## MgPd5S (space group P4/mmm, tetragonal)
r2SCAN meta-GGA results
ρ: 9.16 g/cc
energy relative to competing phases: 30 meV atom⁻¹
cohesion energy: 4.04 eV per atom
density of states at the Fermi level: 0.35 per eV per atom

## KZnGa3P4 (space group R3m)
DFT (PBEsol) results
ρ: 3.83 g/cc
energy relative to competing phases: 35 meV atom⁻¹